NbRu$_{2}$Al in Fm$\bar{3}$m, No. 225, zinc substituting for ruthenium (ZnRu), site fraction 1/16 by r2SCAN+rVV10 → substitution energy 1.83 eV
CrTiHfN$_{3}$ in P3m1, No. 156, neutral chromium monovacancy (VCr), 24-atom cell, chemical potentials of the pure elements by DFT (PBEsol) (remark: not the ground state) → formation energy 0.77 eV
Ir$_{4}$Ni in R$\bar{3}$m, No. 166 by DFT-LDA → density of states within about 0.2 eV of the Fermi level 1.246 states/eV per atom
RbMg$_{3}$CdP$_{3}$ in Pmm2, No. 25 by DFT (PBEsol) (remark: doubtful) → hole mass (harmonic mean over directions) 0.862 m_e
Sr2Au5Al5 in Pmmm, Ag substituting for Au (next to 6 Al), 1 in 10 by v2-sregTM → density of states within about 0.4 eV of the Fermi level 0.372 states/eV per atom
Zr$_{2}$TiIn in P4/mmm, No. 123, tantalum substituting for zirconium (TaZr), site fraction 1/16 by r2SCAN meta-GGA → density of states within about 0.4 eV of the Fermi level 1.047 states/eV per atom
NiBi2F8 in C2/m by rVV10 (remark: not the ground state) → shear modulus (Hill average) 21.85 GPa, Young's modulus (Hill average) 58.24 GPa, largest spin moment on one atom 1.699 μB, Poisson's ratio (Hill average) 0.333
LiCl, (110) film, t ≈ 12 Å, outermost Li atoms replaced with Na by DFT (PBEsol) → electron affinity 1.90 eV
(100)-oriented UFe2Si2 surface in I4/mmm, #139, 7.8 Å thick by vdW-DF-cx+SOC (remark: doubtful) → net magnetic moment 0.03 μB per atom
La4Pt3Au in Pmm2, neutral Au interstitial, 32-atom cell, from the pure elements by r2SCAN meta-GGA → formation energy 0.88 eV
Be$_{2}$HgZn$_{3}$S$_{6}$(1 0 0) in C2, No. 5, 16.7 Å thick layer by HSE06 hybrid DFT → ionization potential 6.60 eV
FePtNi, (100) film, ≈8-Å-thick layer, indices in the ordered crystal's lattice basis by MS-PBEl → work function 4.88 eV
Mo$_{2}$P in I4/mcm, No. 140 by r2SCAN meta-GGA → lattice constant a 5.754 Å, lattice constant c 5.065 Å, density 8.829 g/cm³, mean distance to the nearest neighbour 2.495 Å, mean distance from P to its 10 nearest neighbours 2.503 Å
BaMg$_{2}$P$_{2}$ in I4/mmm, No. 139, selenium substituting for phosphorus (SeP), site fraction 1/18 by optB88-vdW (remark: doubtful: it includes the strain energy of another functional's geometry) → substitution energy -0.51 eV
PtNiAl2 in I-4m2, neutral Pt vacancy, 36-atom cell, from the pure elements by PET-OMat-S (machine-learned potential) → formation energy 2.40 eV
NaAgC2 in P4/mmm, (110) surface, 13.1 Å film by PBEsol+D3(BJ) → electron affinity 3.86 eV
PdAu$_{7}$Ag$_{4}$ in P$\bar{1}$, No. 2, neutral palladium on the silver site (PdAg) (next to 3 Ag, 8 Au and 1 Pd), 24-atom cell, chemical potentials of the pure elements by PET-OMAD-S (machine-learned potential) → formation energy -0.13 eV
AlGeO3 in P-31m, (10-10) surface, 4.2 Å film by vdW-DF → ionization potential 6.68 eV
LiPoO2Br in P21/m, (010) surface, 8.2 Å film by DFT (PBEsol) → ionization potential 6.41 eV
TiNi3Si4 in Pmc21, Sb substituting for Si (site 3 of 4), 12.5% Sb by r2SCAN meta-GGA → lattice constant a 3.060 Å, lattice constant b 12.36 Å, lattice constant c 5.680 Å, mean distance from the doped site to its 10 nearest neighbours 2.721 Å, change in volume per atom 5.992 %
AlBN$_{2}$ in R3m, No. 160 by sX-LDA → theoretical band gap 4.16 eV
Co$_{3}$Ag$_{2}$Cu$_{3}$ in Cm, No. 8, neutral cobalt monovacancy (VCo) (next to 5 Ag, 2 Co and 5 Cu), 24-atom cell, chemical potentials of the pure elements by DFT (PBEsol) → formation energy 0.10 eV
Cd$_{3}$S$_{2}$Se(10$\bar{1}$0) in P6$_{3}$mc, No. 186, 7.3 Å thick layer by r2SCAN meta-GGA → ionization potential 6.00 eV
WPt$_{2}$Cu(1 1 0) in P4/mmm, No. 123, 5.9 Å thick layer by DFT-LDA → density of states within about 0.2 eV of the Fermi level 0.586 states/eV per atom